| crystal | symmetry | system | functional | strain energy [meV per atom] | mean in-plane stress (negative in compression) [GPa] |
|---|---|---|---|---|---|
| MoSSe | P-3m1 | -4.5% biaxial strain in the (0001) plane | rev-vdW-DF2 | 64.31 | -12.55 |